Calculated properties

Within r2SCAN+rVV10, a 4-atom Sb cluster on Ru(0001), with a quarter layer of O in hcp hollows (2×2) (lowest form found, unreacted with the surface) (remark: this method missed its lab check; rests on an intact structure that is metastable against reacting with the surface; the slab's magnetism may be an artefact) is found to have a ΔE of fission into supported clusters of size 2 and 2 of -0.40 eV. Within rev-vdW-DF2, a 4-atom Sn cluster on α-cristobalite SiO2(101) with 2.4 OSiMe3 and 2.4 OH per nm² (lowest form found, unreacted with the surface) (remark: the same calculation in r2SCAN+rVV10 missed its lab check; may include a change of the surface itself) is found to have a ΔE of fission into supported clusters of size 2 and 2 of 3.38 eV. the clean InP(110) surface with an adsorbed Ag_4 cluster (most favorable adsorption geometry found, cluster unreacted with the surface) was studied in HSE06+D3(BJ)//r2SCAN+rVV10 (remark: the same calculation in r2SCAN+rVV10 missed its lab check; an atom lies within the surface; includes a change of depth between the clusters), where its ΔE of fission into supported clusters of size 2 and 2 equals 0.07 eV.